{"compound": "Si2As2O", "space_group": "Cmc21", "method": "GGA-PBEsol", "conduction-band effective mass [m0]": 0.37}
{"compound": "GeSiN2O", "space_group": "Cm", "system": "(001) biaxial strain, ε = -1%", "method": "GGA-PBEsol", "conduction-band effective mass [m0]": 0.45}
{"compound": "ScInO3", "space_group": "P63/mmc", "method": "GGA-PBEsol", "conduction-band effective mass [m0]": 0.33}
{"compound": "Ga3AlB2N6", "space_group": "Cm", "system": "2.5 GPa", "method": "r2SCAN meta-GGA", "conduction-band effective mass [m0]": 0.31}
{"compound": "Li2CdSiTe4", "space_group": "I-4", "system": "applied [100]–[001] shear of +4.5%", "method": "r2SCAN meta-GGA", "remark": "doubtful", "conduction-band effective mass [m0]": 0.63}
{"compound": "Sr3ZnHF7", "space_group": "Amm2", "method": "GGA-PBEsol", "remark": "doubtful", "conduction-band effective mass [m0]": 1.29}
{"compound": "Ba2HfTiO6", "space_group": "P4/mmm", "system": "8 GPa", "method": "vdW-DF", "conduction-band effective mass [m0]": 0.70}
{"compound": "Al2CS", "space_group": "R3m", "system": "(0001) biaxial strain, ε = -2.4%", "method": "GGA-PBEsol", "conduction-band effective mass [m0]": 0.30}
{"compound": "SnSi2C3", "space_group": "I-4m2", "system": "(001) biaxial strain, ε = +1.2%", "method": "DFT-LDA", "conduction-band effective mass [m0]": 0.28}
{"compound": "ordered MoS1.5Se0.5", "space_group": "P21/m", "system": "+1% axial strain in the [010] direction", "method": "GFN1-xTB (tight binding)", "remark": "doubtful: it relaxed to a cell whose proportions differ from the given one's by over 8%", "conduction-band effective mass [m0]": 0.84}
{"compound": "In5AlP6", "space_group": "P3m1", "method": "GGA-PBE", "conduction-band effective mass [m0]": 0.06}
{"compound": "ZnCdSSe", "space_group": "Pm", "method": "GGA-PBE", "conduction-band effective mass [m0]": 0.10}
{"compound": "BaPbHf2O6", "space_group": "Cm", "method": "GGA-PBEsol", "remark": "doubtful: it relaxed to a cell whose proportions differ from the given one's by over 8%", "conduction-band effective mass [m0]": 0.95}
{"compound": "Zn3InScO6", "space_group": "R3m", "method": "r2SCAN meta-GGA", "conduction-band effective mass [m0]": 0.31}
{"compound": "cubic Sr2ZnMoO6", "method": "LAK", "conduction-band effective mass [m0]": 1.70}
{"compound": "ZnSeO4", "space_group": "P2/c", "method": "GGA-PBE", "conduction-band effective mass [m0]": 0.22}
{"compound": "InAlO3", "space_group": "R32", "method": "vdW-DF-cx", "conduction-band effective mass [m0]": 0.24}
{"compound": "HfSi3C4", "space_group": "R3m", "method": "GFN1-xTB (tight binding)", "remark": "doubtful", "conduction-band effective mass [m0]": 2.74}
{"compound": "InGaSeTe", "space_group": "P-6m2", "method": "r2SCAN+D3(BJ)", "conduction-band effective mass [m0]": 0.12}
{"compound": "TiSiC2", "space_group": "P63mc", "method": "GGA-PBEsol", "conduction-band effective mass [m0]": 0.36}
{"compound": "HfZr2TiO8", "space_group": "Pm", "system": "uniaxial [100] strain of +3.6%, laterally clamped", "method": "GGA-PBE", "conduction-band effective mass [m0]": 1.30}
{"compound": "W2TeO9", "space_group": "Cmmm", "method": "GGA-PBE", "remark": "doubtful", "conduction-band effective mass [m0]": 0.26}
{"compound": "wurtzite SiC", "system": "(0001) biaxial strain, ε = -0.75%", "method": "GGA-PBE", "conduction-band effective mass [m0]": 0.36, "experiment": "unstrained SiC (phase not stated): electron mass = 0.6 m_e (mean value)"}
{"compound": "TiSn3O8", "space_group": "Immm", "method": "GGA-PBE", "conduction-band effective mass [m0]": 0.32}
{"compound": "ScCu2GaO4", "space_group": "P-3m1", "system": "(0001) biaxial strain, ε = -3%", "method": "GGA-PBEsol", "conduction-band effective mass [m0]": 0.47}
{"compound": "GeTiO3", "space_group": "P4mm", "method": "GGA-PBE", "remark": "doubtful", "conduction-band effective mass [m0]": 1.33}
{"compound": "InGa2AlO6", "space_group": "R3", "system": "+1.5% axial strain in the [0001] direction", "method": "GGA-PBEsol", "conduction-band effective mass [m0]": 0.25}
{"compound": "Mg3Zn5O8", "space_group": "Pm", "system": "+2.25% shear strain between [001] and [010]", "method": "GGA-PBE", "remark": "doubtful: the differences between the cells may be largely numerical noise or rounding", "conduction-band effective mass [m0]": 0.24}
{"compound": "ordered Cd0.5Zn0.5S", "space_group": "P3m1", "system": "+0.75% axial strain in the [1-100] direction", "method": "GLLB-SC", "conduction-band effective mass [m0]": 0.18}
{"compound": "Sc2In3AlN6", "space_group": "Pmm2", "system": "8 GPa", "method": "GGA-PBEsol", "conduction-band effective mass [m0]": 0.17}
{"compound": "BeLa2Sb2Te", "space_group": "P-6m2", "method": "r2SCAN meta-GGA", "conduction-band effective mass [m0]": 0.58}
{"compound": "La2YScO6", "space_group": "Amm2", "system": "15 GPa", "method": "GGA-PBEsol", "remark": "doubtful", "conduction-band effective mass [m0]": 2.24}